Simulation summary

Crystal	Space group	Functional	Result
CrSbO5	C2/c, no. 15	r2SCAN+U	electron effective mass along [010] 3.0 m0; electron mass 8° off the a-axis 4.0 m0; conduction-band effective mass at 8° from the normal to the (001) plane 9.0 m0
LaBa2TlO5	Cmc2_1, no. 36	r²SCAN	electron effective mass along the a axis 0.39 m0; electron effective mass along [010] 0.46 m0; c-axis electron effective mass 0.47 m0
ErSCl	Pmmn, no. 59	r2SCAN+rVV10	electron effective mass along the a axis 0.46 m0; c-axis electron effective mass 0.82 m0; electron effective mass along [010] 1.6 m0
α-Cu2As2O7	-	r²SCAN	electron effective mass along [010] 1.6 m0; conduction-band effective mass at 19° from the normal to the (001) plane 9.0 m0
Cs3SrCu2(SCN)7	I-42m	r²SCAN	in-plane electron effective mass m*ab 2.1 m0
Au2SrF12	P-4m2, no. 115	r2SCAN+rVV10	in-plane electron effective mass m*ab 2.1 m0; c-axis electron effective mass 1.5 m0
Sr3TiV2O9	C2	r2SCAN+U	electron effective mass along [010] 0.55 m0; me* at 20° from [101] 0.96 m0; effective electron mass m*e (∥ [10−1]) 41 m0
AgHgBF6	P1, no. 1	r2SCAN+rVV10	me* at 26° from [01−1] 0.55 m0; electron mass 13° off the a-axis 0.95 m0; me* at 14° from [1−1−1] 1.0 m0
TaNiCu2O6	P1, no. 1	r2SCAN+U	c-axis electron effective mass 2.1 m0; CB effective mass me* at 13° from the a* direction 22 m0; effective electron mass at 21° to the b* axis 30 m0
Ba2GdGaS5	P-1	r2SCAN+rVV10	effective electron mass along a direction 2° from [010] 0.41 m0; CB effective mass me* at 10° from the a* direction 0.66 m0; conduction-band effective mass at 9° from the normal to the (001) plane 1.3 m0
VPbK2Cl8	P2/m, no. 10	r2SCAN+U+rVV10	electron mass 7° off the a-axis 2.4 m0; conduction-band effective mass at 7° from the normal to the (001) plane 4.6 m0
LiCm(CO3)2	C2/c, no. 15	r²SCAN	CB effective mass me* at 12° from the a* direction 13 m0; electron effective mass along [010] 16 m0; electron effective mass at 12° from the c axis 20 m0
C12H16F4O4	P-1, no. 2	r2SCAN+rVV10	me* at 15° from [111] 2.1 m0; me* at 14° from [1−11] 5.1 m0
BiLa3O4Se3	Amm2, no. 38	r²SCAN	electron effective mass along the a axis 0.11 m0; electron effective mass along [010] 2.2 m0; c-axis electron effective mass 5.8 m0
KSeF5	Pnma, no. 62	r²SCAN	electron effective mass along the a axis 0.85 m0; electron effective mass along [010] 1.3 m0; c-axis electron effective mass 1.7 m0
TlCr3O8	C2/m	r2SCAN+U	electron effective mass along [010] 2.2 m0; electron mass 15° off the a-axis 7.9 m0; conduction-band effective mass at 15° from the normal to the (001) plane 12 m0